First-principles data

We ran PBEsol+D3 on Ge substituting for P (site 1 of 2) in Al4P2AsSb (R3m) (1 in 8) and found that its theoretical widest gap near the Fermi level is 0.394 eV and its theoretical gap between filled and empty levels is 0.000 eV. When Ga2ScN3 (P63mc) is calculated with HSE06 hybrid DFT, the theoretical widest gap near the Fermi level is 3.237 eV and the theoretical gap between filled and empty levels is 3.237 eV. When Fe replacing Ga (site 1 of 4) in InGa4AlP6 (P3m1) (substitution level 1/12) is calculated with PBE0, the theoretical widest gap near the Fermi level is 1.557 eV, the theoretical gap between filled and empty levels is 1.557 eV, the net spin moment of the cell is 5 μB and the largest spin moment on one atom is 3.742 μB. When As replacing Si (site 2 of 7) in GeSi11 (Pmm2) (substitution level 1/22) is calculated with r2SCAN meta-GGA, the theoretical widest gap near the Fermi level is 0.591 eV and the theoretical gap between filled and empty levels is 0.000 eV.